First-principles data

At the G0W0 from r²SCAN level, NbV₂C in C2/m, No. 12 shows a hot-electron lifetime at 2 eV (G0W0) of 5.8 fs, an electron inelastic mean free path λ at 2 eV in the G0W0 approximation of 1.7 nm, an electron inelastic mean free path λ at 5 eV in the G0W0 approximation of 0.5 nm, a G0W0 hole lifetime at 2 eV of 4.0 fs and an inelastic mean free path (IMFP) of 2 eV holes from G₀W₀ of 1.0 nm.
According to G0W0 from r²SCAN, Mg₂Ir₂Ge in C2/c, No. 15 (start: r²SCAN) has a hot-electron lifetime at 2 eV (G0W0) of 6.3 fs, an electron inelastic mean free path λ at 2 eV in the G0W0 approximation of 3.07 nm, a G0W0 hole lifetime at 2 eV of 6.2 fs, an inelastic mean free path (IMFP) of 2 eV holes from G₀W₀ of 1.3 nm and an electron inelastic mean free path λ at 5 eV in the G0W0 approximation of 1.3 nm.
According to G0W0 from r²SCAN, Sr₂Pd₃In in R-3m, No. 166 has a hot-electron lifetime at 2 eV (G0W0) of 7.1 fs, an electron inelastic mean free path λ at 2 eV in the G0W0 approximation of 2.5 nm, an electron inelastic mean free path λ at 5 eV in the G0W0 approximation of 0.9 nm, a G0W0 hole lifetime at 2 eV of 15.1 fs and an inelastic mean free path (IMFP) of 2 eV holes from G₀W₀ of 2.9 nm.
At the G0W0 from r²SCAN level, Ir₃Au in R-3m, No. 166 shows a hot-electron lifetime at 2 eV (G0W0) of 3.8 fs, an electron inelastic mean free path λ at 2 eV in the G0W0 approximation of 4.4 nm, an electron inelastic mean free path λ at 5 eV in the G0W0 approximation of 2.57 nm, a G0W0 hole lifetime at 2 eV of 4.2 fs and an inelastic mean free path (IMFP) of 2 eV holes from G₀W₀ of 2.0 nm.
At the G0W0 from r²SCAN level, Na₃Ba₂Si₂ in C2/m, No. 12 (start: r²SCAN) shows a hot-electron lifetime at 2 eV (G0W0) of 2.55 fs, an electron inelastic mean free path λ at 2 eV in the G0W0 approximation of 1.2 nm, a G0W0 hole lifetime at 2 eV of 1.9 fs, an inelastic mean free path (IMFP) of 2 eV holes from G₀W₀ of 0.4 nm and an electron inelastic mean free path λ at 5 eV in the G0W0 approximation of 0.4 nm.
At the G0W0 from r²SCAN level, SrAg₂Ga in Pnma, No. 62 shows a hot-electron lifetime at 2 eV (G0W0) of 6.2 fs, an electron inelastic mean free path λ at 2 eV in the G0W0 approximation of 2.4 nm, an electron inelastic mean free path λ at 5 eV in the G0W0 approximation of 0.65 nm, a G0W0 hole lifetime at 2 eV of 4.4 fs and an inelastic mean free path (IMFP) of 2 eV holes from G₀W₀ of 2.5 nm.
According to G0W0 from r²SCAN, K5Bi2Sb2 in C2/m has a hot-electron lifetime at 2 eV (G0W0) of 3.1 fs, an electron inelastic mean free path λ at 2 eV in the G0W0 approximation of 0.83 nm, an electron inelastic mean free path λ at 5 eV in the G0W0 approximation of 0.6 nm, a G0W0 hole lifetime at 2 eV of 1.2 fs and an inelastic mean free path (IMFP) of 2 eV holes from G₀W₀ of 0.3 nm.
According to G0W0 from r²SCAN, BaScPd2 in Pmmn has a hot-electron lifetime at 2 eV (G0W0) of 3.25 fs, an electron inelastic mean free path λ at 2 eV in the G0W0 approximation of 0.6 nm, an electron inelastic mean free path λ at 5 eV in the G0W0 approximation of 0.3 nm, a G0W0 hole lifetime at 2 eV of 7.7 fs and an inelastic mean free path (IMFP) of 2 eV holes from G₀W₀ of 1.4 nm.
According to G0W0 from r²SCAN, L12 Cu₃Al in Pm-3m, No. 221 has a hot-electron lifetime at 2 eV (G0W0) of 17.2 fs, an electron inelastic mean free path λ at 2 eV in the G0W0 approximation of 15.1 nm, an electron inelastic mean free path λ at 5 eV in the G0W0 approximation of 3.9 nm, a G0W0 hole lifetime at 2 eV of 22.4 fs and an inelastic mean free path (IMFP) of 2 eV holes from G₀W₀ of 6.9 nm.
According to G0W0 from r²SCAN, HfTaN₂ in Pbcm, No. 57 has a hot-electron lifetime at 2 eV (G0W0) of 11.3 fs, an electron inelastic mean free path λ at 2 eV in the G0W0 approximation of 4.0 nm, an electron inelastic mean free path λ at 5 eV in the G0W0 approximation of 0.6 nm, a G0W0 hole lifetime at 2 eV of 2.9 fs and an inelastic mean free path (IMFP) of 2 eV holes from G₀W₀ of 1.7 nm.
At the G0W0 from r²SCAN level, Sc₂BiSe in R-3m, No. 166 shows a hot-electron lifetime at 2 eV (G0W0) of 2.4 fs, an electron inelastic mean free path λ at 2 eV in the G0W0 approximation of 0.6 nm, an electron inelastic mean free path λ at 5 eV in the G0W0 approximation of 0.7 nm, a G0W0 hole lifetime at 2 eV of 8.6 fs and an inelastic mean free path (IMFP) of 2 eV holes from G₀W₀ of 4.9 nm.
According to G0W0 from r²SCAN, shandite Rh₃Tl₂S₂ has a hot-electron lifetime at 2 eV (G0W0) of 4.3 fs, an electron inelastic mean free path λ at 2 eV in the G0W0 approximation of 2.5 nm, an electron inelastic mean free path λ at 5 eV in the G0W0 approximation of 1.3 nm, a G0W0 hole lifetime at 2 eV of 2.2 fs and an inelastic mean free path (IMFP) of 2 eV holes from G₀W₀ of 0.49 nm.